Calculated properties

formula	space group	case	functional	remark	result
SiClF(CH3)2 + HF → SiClF2CH3 + CH4 (gas-phase protonolysis)	-	-	ωB97M-V//ωB97X-D3(BJ)	-	molar reaction enthalpy ΔrH at T = 298 K -143.3 kJ/mol; reaction Gibbs energy ΔrG at 100 °C and 1 bar -141.3 kJ/mol; reaction Gibbs energy ΔrG at 200 °C and 1 bar -140.4 kJ/mol; reaction Gibbs energy ΔrG at 300 °C and 1 bar -139.3 kJ/mol; reaction Gibbs energy ΔrG at 400 °C and 1 bar -138.1 kJ/mol
Mg solute atom at the [001] symmetric tilt Σ5 (210) grain boundary in face-centred cubic Al	-	1 solute atom per 0.89 nm²	RPBE	the same calculation in r2SCAN missed its lab check	lowest segregation energy, referenced to a substitutional site in bulk Al (negative values favour segregation) -0.34 eV
Ge(100) (2×1) dimer surface, one OH and one H per dimer, OH on the same-side atom of successive dimers	-	reaction O-H* + Zr(NMe2)4 → O-Zr(NMe2)3* + HNMe2 (first ligand exchange), 1.28 nm² surface cell	HSE06-D3(BJ)//r²SCAN+rVV10 with a ωB97M-V cluster correction	r2SCAN+rVV10 missed its lab check on barriers; no saddle was found; the barrier from the intact adsorbed state is unknown	energetic span of the reaction path, desorption included (largest rise from any state to a later one) 0.98 eV
hydroxylated monoclinic HfO2 (-111) facet with 2.3 terminal OH and 2.3 μ-OH groups per nm²	-	C atom (bonded to 3 H and Hf) of intact adsorbed HfCp2Me2, 0.76 nm⁻² coverage	PBEsol ΔSCF on r²SCAN+rVV10 geometries	its lab check passed, but had no case like this	C 1s BE (vs. E_vac of the adsorbate-free surface, one-point calibration to experiment) 288.35 eV
wurtzite ZnO	P63mc	Ag on Zn's site next to Si on Zn's site, charge +2, spin 1/2, about C1 symmetry, nucleus: O with 3 Zn at 1.95 to 1.98 Å and 1 Ag at 2.06 Å, 2.06 Å from the atom with the most spin	r²SCAN on HSE06 geometries	in a test radical the isotropic part was over 25% off the all-electron value	¹⁷O hyperfine coupling (Axx + Ayy + Azz)/3 -25.5 MHz; axial component of the ¹⁷O hyperfine tensor, (A∥ − A_iso)/2 -24.2 MHz
F-43m ZnTe host with nitrogen incorporated at 1.56% of the tellurium lattice positions (2.8×10²⁰ cm⁻³)	-	periodic impurity array (q = 0), undoped r2SCAN+rVV10 latt. params., w/o SOC	DFT-r2SCAN	not checked against measurements	dopant-induced VB edge shift (host-core reference) -0.005 eV; spectral weight retained by the valence band edge 97 %; N character of the VBM 0.7 %; energy shift of the bottom of the conduction band on doping, with the cores of the host atoms lined up -0.327 eV; fraction of spectral weight preserved at the conduction band edge 53 %; fraction of the conduction band edge state on nitrogen 4.8 %
low-density a-InGaZnO4 model with ρ = 4.75 g·cm⁻³	-	O atom (neighbours In at 2.05 Å (which has 4 O), In at 2.08 Å (5 O), In at 2.12 Å (6 O)), defect-free quenched configuration #8, spectral broadening 1 eV, measured ZnO peak used as the energy calibration standard	r²SCAN with a full core hole	such values missed their lab check; a learned potential made the glass	E_onset (O K-edge, σ = 0.25 Mb) 531.15 eV; O K-edge XAS centroid (528–548 eV) 538.22 eV; O K-edge NEXAFS peak position (1st of 4) 533.6 eV; O K-edge NEXAFS peak energy (2nd peak out of 4) 536.0 eV; O K-edge XAS peak energy E_peak (3rd of 4) 540.6 eV; X-ray absorption peak energy Ep (O K edge, 4th of 4 peaks) 542.6 eV
atomic Cl adsorbed on Si-terminated CoSi2(111) precovered with 5.4 CH3 per nm²	-	1.12 nm² cell	rev-vdW-DF2	the surface itself rearranges; the layer rearranges into a lower form than its reference	minimum adsorbate–surface Cl–Si distance 2.14 Å
amorphous Ga2O3	-	Ga atom (bonded to 4 O; 3.16 Å from the defect) at interstitial H (charge -1; as H on metal; nearest metals Ga at 1.5 Å, Ga at 2.4 Å, Ga at 3.1 Å, Ga at 3.2 Å and Ga at 3.3 Å)	HSE06 on r²SCAN geometries	such values missed their lab check; a learned potential made the glass; usually not the lowest form at this charge	quadrupole interaction constant C_Q of the ⁷¹Ga nucleus -14.1 MHz
gas-phase dissociative electron attachment e⁻ + GeCl3(hfac) → GeCl2(hfac)⁻ (rearranged) + Cl	-	hfac: hexafluoroacetylacetonato	PBE0-D3(BJ)//ωB97X-D3(BJ)	not checked against measurements	thermochemical onset at 0 K -0.64 eV
N-doped ZnSe (F-43m, 6.25% of Se sites substituted, 1.4×10²¹ cm⁻³)	-	periodic charge-neutral doping, pristine r2SCAN lattice constants, SOC not included	TASK on r²SCAN geometries	not checked against measurements	band velocity at the Fermi surface normalized to the undoped band's (corrected for the dopant array's band folding) 0.93; unfolded-band spectral weight at kF 92 %; N character of the band at the Fermi surface 5.8 %; host band weight on the substitution site before doping (at the Fermi surface) 4.8 %
4H-SiC	P63mc	Cl on C's site next to Sc on Si's site, 4H polytype, charge +1, spin 1/2, on the quasi-cubic site of C and the quasi-cubic site of Si, about Cs symmetry, nucleus: Si with 4 C at 1.87 to 1.90 Å, 3.15 Å from the atom with the most spin, mean of 2 alike	DFT-HSE06	the isotropic part lacks core polarization	isotropic hyperfine constant a(²⁹Si) -27.6 MHz; axial spin-dipolar term b of the ²⁹Si A-tensor (A∥ = a_iso + 2b) -1.45 MHz
reactant complex (RC) of the protolysis ScCl3(g) + HBr(g) → ScBrCl2(g) + HCl(g)	-	singlet state	ωB97X-D3(BJ)	-	scandium–chlorine distance for the bond that the reaction cleaves 2.30 Å; Mayer bond order of the Sc–Cl bond broken in the reaction 1.01; hydrogen–bromine distance for the bond that the reaction cleaves 1.43 Å; Mayer bond order of the H–Br bond broken in the reaction 0.94; Sc-Br bond distance (bond that forms during the reaction) 2.77 Å; Mayer bond order for the scandium–bromine bond established in the course of the reaction 0.37
F-covered anatase TiO2(101) surface with 5.2 nm⁻² terminal and 5.2 nm⁻² bridging F	-	C atom (bonded to O and 2 C; one of 2 alike) of intact adsorbed acetylacetone (enol), 0.86 nm⁻² coverage	r²SCAN ΔSCF on r²SCAN+rVV10 geometries	not checked against measurements; a bond of the surface opens	C 1s XPS binding-energy shift w.r.t. C bonded to O and 2 C in gas-phase 2,4-pentanedione (Hacac), bond lengths C-O 1.25 Å and C-C 1.43 to 1.50 Å 1.24 eV; initial-state part of the C 1s shift (relative to C bonded to O and 2 C in gaseous Hacac, C-O 1.25 Å, C-C 1.43 to 1.50 Å) 2.60 eV; final-state (screening) part of the C 1s shift (relative to C bonded to O and 2 C in gaseous Hacac, C-O 1.25 Å, C-C 1.43 to 1.50 Å) -1.36 eV
wurtzite AlN	P63mc	Mg on Al's site next to Zr on Al's site, charge +1, spin 1/2, about Cs symmetry, nucleus: Zr with 5 N at 2.03 to 2.91 Å, part of the defect, 5.03 Å from the atom with the most spin	PBEsol on HSE06 geometries	the isotropic part is numerically unsure by about 3 MHz; rough, as it's sensitive to the k-mesh; the isotropic part lacks core polarization	⁹¹Zr Fermi contact term A_iso -4.32 MHz
amorphous In-Ga oxide (In:Ga = 2:1)	-	Ga atom (with a share of the trapped electrons; neighbours O at 1.86, 1.90, 2.04 and 2.17 Å; nearest metal In at 2.71 Å; 1.86 Å from the defect) at an O vacancy with one H 2.8 Å away (charge -1; as H on metal; the missing O was bonded to 2 In and 2 Ga; the metals nearest to the vacant site are In at 1.8 Å, Ga at 1.9 Å, In at 2.2 Å, Ga at 2.5 Å and Ga at 3.6 Å)	DFT-r2SCAN	not checked against measurements; a learned potential made the glass; metals trap two of the electrons, and in HSE06 such forms are almost never as stable as charge +1; includes a lasting rearrangement of the glass; without the cell's charged background, about 0.2 eV higher per unit of positive charge; with the core hole its sign may differ	initial-state gallium 1s core-electron binding energy minus its mean value in the film without defects 0.07 eV; defect-induced initial-state shift in the Ga 1s binding energy of the same atom 0.27 eV